Computed values

1. gas-phase N₂H₄ activation by RhCl(CO)₂ through oxidative addition to yield Rh(NH₂)₂Cl(CO)₂: PBE0-D3(BJ)//ωB97X-D3(BJ) (remark: the same calculation in ωB97M-V missed its lab check on transition metals' reaction enthalpies) ΔH of reaction at 298 K -26.8 kJ/mol
2. gas-phase reaction N2H4 → NH2NH + H: rev-vdW-DF2//PBE0-D3(BJ) (remark: not checked against measurements) molar reaction enthalpy at 298 K 330.3 kJ/mol
3. gas-phase reaction AsH2Cl → AsH + HCl: PBE0-D3(BJ) (remark: not checked against measurements) enthalpy change of the reaction at 298 K 171.3 kJ/mol, reaction entropy change at 298 K, 1 bar 126 J/(mol K)
4. gas-phase reaction WO2Cl → WOCl + O: RPBE//PBE0-D3(BJ) (remark: not checked against measurements) molar reaction enthalpy at 298 K 696.9 kJ/mol
5. the gas-phase abstraction WO2Cl2 + SiH3 → WO2Cl + SiH3Cl: PW6B95-D3(BJ)//ωB97X-D3(BJ) (remark: the same calculation in ωB97M-V missed its lab check on transition metals' reaction enthalpies; strong spin-orbit coupling is left out) ΔH of reaction at 298 K -9.1 kJ/mol
6. gas-phase reaction Hf(CH3)2Cp2 + cyclo[OSiH2OSiH2OSiH2OSiH2] → Hf(OSiH2OSiH2OSiH2OSiH2CH3)(CH3)Cp2, second reactant: a molecular model of a siloxane ring of four Si; surface modeled: silica: r²SCAN-D4//ωB97X-D3(BJ) (remark: not checked against measurements) ΔH of reaction at 298 K -94.6 kJ/mol
7. gas-phase reaction MoI4 → MoI3 + I: ωB97M-V//PBE0-D3(BJ) (remark: not checked against measurements; unsure, as CCSD(T) disagrees) molar reaction enthalpy at 298 K 191.0 kJ/mol
8. protonolysis channel of the gas-phase NbCl₅ + CH₃CH(CH₃)OH reaction leading to Nb(CH₃CH(CH₃)O)Cl₄ + HCl: PBE0-D3(BJ)//ωB97X-D3(BJ) (remark: the same calculation in ωB97M-V missed its lab check on transition metals' reaction enthalpies) ΔH of reaction at 298 K -38.7 kJ/mol